Calculated properties

formula, space group, method, unsigned longitudinal piezoelectric modulus d in the c direction [pC/N]
scandium gallium oxide (ScGaO3), No. 185, "r2SCAN+rVV10, for one domain at 0 K", 2.1
Zn3MnS4, I-42m, "r2SCAN+rVV10, for one domain at 0 K", 0.0
cadmium beryllium sulfide (CdBeS2), No. 122, "r2SCAN, for one domain at 0 K", 0.0
melilite-type BeCa2Si2O7, -, "r2SCAN, for one domain at 0 K", 0.0
BaZnO2, P3121, "r2SCAN+rVV10, for one domain at 0 K", 0.0
CaZrO3, R3c, "r2SCAN, for one domain at 0 K", 12.0